DFT results

Mg4IrPtSi2(11-20) surface in P-6m2, 8.4 Å thick by rMS-RPBEl -> work function 4.08 eV
NbMoS3Se in Pm, sheet, 1 layer by rVV10 (remark: doubtful) -> work function 5.89 eV
AuAg(10-10) surface in P-3m1, 9.9 Å thick by PBEsol (remark: doubtful: the cells may differ in a second way, such as a distortion that only some of them made, so their differences needn't come from the stated change) -> work function 4.92 eV
Ti2Pd2Ag(100) surface in P4/mbm, 7.4 Å thick by HSE06 -> work function 4.11 eV
Au5Zn4Ge(101) surface in P4/mmm, 9.4 Å thick by PBEsol -> work function 4.29 eV
Sc2BiSe(10-10) surface in R-3m, 3.4 Å thick by PBEsol -> work function 4.05 eV
GdCoSi3(100) surface in I4mm, 8.1 Å thick by PBEsol -> work function 4.22 eV
Cu3Sn, slab cut parallel to the (111) plane, around 9 angstroms thick, outermost tin swapped out for platinum by LDA -> work function 5.28 eV
AuAg2Sn4(001) surface in C2/m, 11.0 Å thick by r²SCAN -> work function 4.13 eV
TiMoSe4 in C2/m, sheet, 2 layers by HSE06+D3(BJ) -> work function 5.94 eV
Sc3NiC4 in Immm, (100) surface, 3.4 Å film by HSE06 -> work function 3.08 eV
Ba4Zn2In(11-20) surface in R-3m, 8.6 Å thick by r²SCAN -> work function 2.48 eV
YbPtSb in F-43m, (110) surface, 6.9 Å film by r²SCAN -> work function 3.78 eV
CoZnSn, slab cut parallel to the (100) plane, thickness ≈ 10 Å, indices referred to the ordered cell, Fe substituted for the outermost Co by HSE06 (remark: doubtful: the cells may be in different spin or electronic states, so their differences needn't come from the stated change) -> work function 4.36 eV
BaSr2FeO5(010) surface in Immm, 11.7 Å thick by r²SCAN -> work function 3.80 eV
MgSc2Au4In(11-20) surface in R-3m, 7.0 Å thick by r²SCAN+SOC -> work function 4.07 eV